First-principles data

When a LiPt$_{2}$(111) slab (space group Fd$\bar{3}$m) is calculated with r²SCAN, the surface energy is 1.3 J/m².

We ran r²SCAN on the (210) surface of IrZnIn (space group Pnma) and found that its surface energy is 1.2 J/m².

We ran r²SCAN on the (20-25) surface of Mn6Fe7 (space group R-3m) and found that its surface energy is 2.2 J/m².

We ran r²SCAN on the (201) facet of okayamalite (Ca$_{2}$SiB$_{2}$O$_{7}$) and found that its surface energy is 0.9 J/m².

When a Mg$_{2}$GeSe$_{4}$(116) slab (space group I$\bar{4}$) is calculated with r2SCAN+rVV10 (remark: perhaps lowered by a distortion), the surface energy is 0.6 J/m².

We ran r²SCAN on the (01-2) surface of TlGa31O48 (space group P1) and found that its surface energy is 1.3 J/m².

We ran r²SCAN on a BaNpO$_{4}$(120) slab (space group Pbcm) and found that its surface energy is 0.8 J/m².

When a Ca$_{6}$MoO$_{8}$(210) slab (space group Fm$\bar{3}$m) is calculated with r²SCAN, the surface energy is 1.2 J/m².